{"formula": "Hf2GeSiO8", "sg": "I-4, No. 82", "case": "uniaxial strain ∥ [100]: +3%", "xc": "PBEsol", "hole conductivity effective mass (directional harmonic mean) [m0]": 1.299, "total energy per atom referenced to zero strain [meV per atom]": 8.360, "σ_uniaxial (tensile > 0) [GPa]": 9.210}
{"formula": "MgCdZn2O4", "sg": "R3m, No. 160", "xc": "PBE+D3", "hole conductivity effective mass (directional harmonic mean) [m0]": 0.662}
{"formula": "YScGaN3", "sg": "Imm2, No. 44", "case": "at a pressure of 15 GPa", "xc": "GLLB-SC", "hole conductivity effective mass (directional harmonic mean) [m0]": 0.568}
{"formula": "SnSi2O6", "sg": "C222, No. 21", "xc": "LDA", "remark": "doubtful", "hole conductivity effective mass (directional harmonic mean) [m0]": 1.929}
{"formula": "MoSeTe", "sg": "P-6m2, No. 187", "case": "biaxially strained by +1.5% in the (0001) plane", "xc": "PBEsol", "remark": "doubtful: the gap is so narrow that the bands may be inverted", "hole conductivity effective mass (directional harmonic mean) [m0]": 0.844}
{"formula": "NbMnCoAl", "sg": "F-43m", "xc": "r2SCAN", "remark": "doubtful", "hole conductivity effective mass (directional harmonic mean) [m0]": 0.744}
{"formula": "Y2AlVO7", "sg": "Cm, No. 8", "xc": "PBE", "remark": "doubtful", "hole conductivity effective mass (directional harmonic mean) [m0]": 4.913}
{"formula": "GeSi2N4", "sg": "Pm, No. 6", "xc": "GFN1-xTB (tight binding)", "hole conductivity effective mass (directional harmonic mean) [m0]": 1.974}